formula, case, theory, remark, result
aqueous cleavage of the Si-Si bond of Si(OH)3-SiH2CH3 (a cluster model of carbon-doped silicon) by water, "3 further explicit waters, in pure water, an alternative to the lowest path found, associative path", ωB97M-V/SMD//B3LYP-D4, this method missed its lab check, activation free energy at 25 °C (largest rise from the reactants or any earlier minimum) 124.2 kJ/mol
F/W(110) at a coverage of 4.7 atoms/nm², "recoil ejection of W from the surface, kick along the outward normal to the W atom, which has 10 W-W and 1 W-F bonds to the surface and lies 1.59 Å below the highest atom, 0.85 nm² cell at 0 K", DFT (r2SCAN), this method missed its lab check on differences between elements' cohesive energies; the free atom's calculated spin isn't the real one's, unrelaxed removal energy of neutral W (all atoms fixed) 9.47 eV